Calculated properties

1. Li8SnGeO8 in Amm2: HSE06 (remark: doubtful: it includes the strain energy of another functional's geometry) alloy formation enthalpy from the Cmcm parent compounds Li4GeO4 and Li4SnO4 4.566 meV atom⁻¹